Calculated properties

When a complex of germanium replacing indium and zinc replacing indium (Ge(In)–Zn(In)) in c-In2O3 (charge +1, spin 1/2, on the In site with 6 O at a mean 2.18 Å and the In site with 6 O at a mean 2.19 Å, about C1 symmetry, nucleus: In with 6 O at 2.11 to 2.27 Å, 2.27 Å from the atom with the most spin) is calculated with DD-PBE0 on HSE06 geometries (remark: a lower, rearranged state exists), the ¹¹⁵In nuclear quadrupole coupling constant is 168 MHz and the local spin population from Voronoi analysis is -0.005 electrons.